(101)-oriented alpha-cristobalite SiO2 with 4.9 Q3 Si-OH surface sites per nm², band of the O-H stretch of hydrogen-bonded OH bonded to Si (one mode per cell) at the reacting site after the step O-H* + Hf(NEtMe)4 → O-Hf(NEtMe)3* + HNEtMe, 1.6 nm² supercell
functional: r2SCAN+rVV10
remark: not checked against measurements; the product may have lower forms
IR intensity per cell with the field normal to the surface: 590 km/mol